W2NbHfC3 (R3m), substitutional Ti impurity at the Nb site (TiNb), on 1 of 4 sublattice sites by DFT-r2SCAN → DOS within ~0.4 eV of EF 0.258 states/eV per atom
TiMoN2 (P-6m2), S substituting for N, 1 in 18 by DFT (LDA) → DOS within ~0.4 eV of EF 0.544 states/eV per atom
CuSrP (P6_3/mmc) by DFT-r2SCAN → DOS within ~0.4 eV of EF 0.100 states/eV per atom
Al4CoLa (Pmma) by DFT-PBE → DOS within ~0.4 eV of EF 0.291 states/eV per atom
Al4WTi (Amm2), substitutional Hf impurity at the Ti site (HfTi), dopant: Hf, 25% by DFT-r2SCAN → DOS within ~0.4 eV of EF 0.503 states/eV per atom
Ru9NbTa2 (Cmmm), substitutional Pt impurity at the Ru site (PtRu) (site 2 of 4), dopant: Pt, 5.56% by DFT-PBE → DOS within ~0.4 eV of EF 1.059 states/eV per atom
θ-tantalum mononitride (P-6m2) by AM05 → DOS within ~0.4 eV of EF 0.059 states/eV per atom
CuAu3 (P4/mmm), substitutional Pd impurity at the Au site (PdAu) (site 1 of 2), (001)-oriented, in-plane biaxial strain of +1.5%, 1 of 24 sites doped by WC → DOS within ~0.4 eV of EF 0.292 states/eV per atom
Al4ZnPd (R-3m) by WC → DOS within ~0.4 eV of EF 0.302 states/eV per atom
NbSi4C5 (Cm), substitutional N impurity at the C site (NC) (next to 4 Si), on 1 of 25 sublattice sites by DFT-r2SCAN → DOS within ~0.4 eV of EF 0.203 states/eV per atom
Si4CSn3 (Pmm2) by SCAN → DOS within ~0.4 eV of EF 0.109 states/eV per atom
Hf3TaSe7Te (P3m1) by rev-vdW-DF2 → DOS within ~0.4 eV of EF 0.276 states/eV per atom
MgGeNSb (P3m1), neutral N interstitial, 36-atom cell by DFT (LDA) → DOS within ~0.4 eV of EF 0.108 states/eV per atom
Ba2Ti6O13 (C2/m) by DFT-r2SCAN (remark: doubtful) → DOS within ~0.4 eV of EF 0.271 states/eV per atom
Ni3Co5Nb3 (Cm) by DFT-r2SCAN → DOS within ~0.4 eV of EF 0.928 states/eV per atom, spin polarisation in the vicinity of the Fermi level -50.59 %, maximum atom-resolved spin moment 1.460 μB
AlMo4CP2 (P-3m1), neutral Mo monovacancy (VMo) (next to 3 C), 32-atom host supercell by DFT (LDA) → DOS within ~0.4 eV of EF 0.681 states/eV per atom